First-principles data

Q: What does DFT-PBEsol give for Sc4Bi3Te in Cmmm?
A: The near-Fermi-level density of states (DOS, window half-width ≈ 0.4 eV) is 0.400 states/eV per atom, the modulus of rigidity (Hill average) is 35.99 GPa, the Young's modulus E in the Hill approximation is 91.37 GPa, the Poisson's ratio (Hill) is 0.269, the polycrystalline longitudinal sound velocity is 3.891 km/s and the polycrystalline shear wave velocity is 2.186 km/s.